Computed values

At the Eliashberg theory (on r2SCAN's linear response, with PBEsol's spin-orbit correction) level, InSb2Te4 in R-3m (spin-orbit: if heavy) shows a superconducting transition temperature from isotropic Eliashberg theory of 6.8 K, an anisotropic Migdal–Eliashberg critical temperature Tc (r²SCAN, SOC-corrected where applicable) of 6.8 K, a λe-ph of 1.45, a logarithmic average phonon frequency ω_log in r2SCAN, including any spin-orbit correction of 5.5 meV, a Sommerfeld coefficient γ (r2SCAN, SOC-corrected where applicable) of 17.28 mJ/(mol K²) and a clean-limit λL (r2SCAN, SOC-corrected where applicable) of 123 nm.